Within PBEsol (partly with r2SCAN force constants) + T-matrix and Boltzmann transport, a Na-for-C substitution (Na_C) in 4H-silicon carbide (4H, hexagonal C site, q=+2, 1 unpaired e⁻, Na in a vacancy–interstitial-like position, 1·10²⁰ defects per cm³, free-carrier scattering neglected) (remark: the same calculation in r2SCAN missed its lab check on dopants that give free carriers; the defect's scattering is probably a little low; leaves out scattering by the defect's spin or reorientation; from a small supercell, whose images affect the defect strongly; rough, as a distortion around the defect is nearly unstable; sensitive to a small gap between the defect's levels) is found to have an average inverse phonon lifetime due to defects at 2 THz of 3.0 ns⁻¹, an average inverse phonon lifetime due to defects at 3 THz of 340 ns⁻¹, an average inverse phonon lifetime due to defects at 4 THz of 45 ns⁻¹, an average inverse phonon lifetime due to defects at 6 THz of 86 ns⁻¹, an average inverse phonon lifetime due to defects at 8 THz of 140 ns⁻¹ and an average inverse phonon lifetime due to defects at 12 THz of 150 ns⁻¹.
Within HSE06 on r2SCAN geometries, an In atom (with a share of the trapped electrons; neighbours O at 2.08, 2.09, 2.15 and 2.47 Å; nearest metal In at 2.82 Å; 4.18 Å from the defect) at interstitial H (charge -1; as a hydroxyl; nearest metals In at 2.5 Å, In at 2.6 Å, In at 2.8 Å, In at 2.9 Å and In at 3.3 Å) in amorphous form of In2O3 (remark: such values missed their lab check, which had only other elements; a learned potential made the glass; it may ionize in a larger cell; metals trap two of the electrons, and in HSE06 such forms are almost never as stable as charge +1; the sign means little, as η is near 1) is found to have an indium-115 quadrupolar coupling C_Q of 187 MHz and an asymmetry parameter of the nuclear quadrupole interaction of 0.84.